According to DFT-PBEsol, CsBrF6 (R-3) (-2.25% uniaxial strain along [0001], other dimensions held) has a ΔE vs. the undeformed cell of 1.135 meV/atom and a σ_uniaxial (tensile > 0) of -0.736 GPa.
According to PET-OMAD-S (machine-learned potential), 4H-Ge (#194) (biaxially strained by +2% in the (0001) plane, cell otherwise fixed) has a ΔE vs. the undeformed cell of 8.073 meV/atom and a mean biaxial stress (tension positive) of 2.751 GPa.